diamond (C), interstitial nitrogen (N_{i}), charge state q = 0, spin S = 1/2 by PBEsol (remark: from a small supercell, whose images affect the defect strongly) -> on-site spring constant k_min of nitrogen in the most compliant direction 10.4 eV/Å², on-site force constant of N along the intermediate principal axis 69.5 eV/Å², on-site force constant of N along the stiffest direction 103 eV/Å²
ZnInGaO4 (R3m, No. 160), substitutional nitrogen impurity at the oxygen site (NO), ordered cell, site: O, coordination: 3 Ga + 1 Zn, defect charge: 0, unpaired electrons: 1 by HSE06 -> on-site spring constant k_min of nitrogen in the most compliant direction 9.1 eV/Å², on-site force constant of N along the intermediate principal axis 19.9 eV/Å², on-site force constant of N along the stiffest direction 19.9 eV/Å²
rutile SnO2 (P42/mnm, No. 136), substitutional nitrogen impurity at the oxygen site (NO), q = -1 by r²SCAN -> on-site spring constant k_min of nitrogen in the most compliant direction 3.4 eV/Å², on-site force constant of N along the intermediate principal axis 24.1 eV/Å², on-site force constant of N along the stiffest direction 35.9 eV/Å²